{"formula": "Pb₇S₂Se₂Te₃", "sg": "C2/m", "case": "V_Te⁰ (site 2 of 2), 42-site supercell, all Δμ = 0 relative to the elemental phases", "xc": "r2SCAN", "formation energy [eV]": 2.4}
{"formula": "OsTa", "sg": "C2/c", "xc": "rMS-RPBEl", "density of states within about 0.4 eV of the Fermi level [states/eV per atom]": 0.625}
{"formula": "WRuNi2", "sg": "I-4m2", "case": "(100) surface, 7.4 Å film", "xc": "HSE06", "work function [eV]": 4.6}
{"formula": "Sc4Rh2CoZn", "sg": "R-3m", "xc": "HSE12s", "density of states within about 0.4 eV of the Fermi level [states/eV per atom]": 0.417}
{"formula": "ordered ZnSe₀.₆Te₀.₄", "sg": "R3m", "case": "(112̄0) surface, 4.1 Å thick", "xc": "PBEsol", "electron affinity [eV]": 3.2}
{"formula": "Pt₃IrBa₂Ge₄", "sg": "P4̄m2", "xc": "optB88-vdW", "density of states within about 0.4 eV of the Fermi level [states/eV per atom]": 0.577}
{"formula": "SnPd₂Pt₂", "sg": "C2/m", "case": "(1 0 0) surface, 9.4 Å thick", "xc": "rev-vdW-DF2", "density of states within about 0.2 eV of the Fermi level [states/eV per atom]": 0.742}
{"formula": "Ir₃Mo", "sg": "P6₃/mmc", "case": "Cu_Ir, 1 in every 18 substituted", "xc": "SevenNet-0 (machine-learned potential)", "substitution energy [eV]": 0.8}
{"formula": "NbPdSi", "sg": "Pnma", "case": "Co substituting for Pd, 1 in 8", "xc": "vdW-DF2", "density of states within about 0.4 eV of the Fermi level [states/eV per atom]": 0.582}
{"formula": "ordered Ga₀.₈₇₅Al₀.₁₂₅As", "sg": "Fmm2", "case": "Ti_Ga (site 1 of 3), 1 in every 21 substituted", "xc": "r2SCAN", "lattice constant a [Å]": 8.021, "lattice constant b [Å]": 16.04, "lattice constant c [Å]": 11.38, "mean distance from the doped site to its 4 nearest neighbours [Å]": 2.510, "change in volume per atom [%]": 0.535}
{"formula": "ZnTi₄N₃", "sg": "P6₃/mmc", "case": "C_N (site 2 of 2), doped with 5.56% carbon", "xc": "HSE06", "density of states within about 0.4 eV of the Fermi level [states/eV per atom]": 0.351}
{"formula": "CoFe₂B₂", "sg": "P4/mbm", "case": "(1 0 1) surface, 3.8 Å thick", "xc": "PBEsol", "calculated band gap [eV]": 0.0}